Task: estimate the SevenNet-0+D3(BJ) (machine-learned potential) result for monoclinic lanthanum lithium gallium oxide (La4LiGaO8) in C2/m (remark: without LO-TO splitting).
Answer: highest zone-center phonon 640 cm⁻¹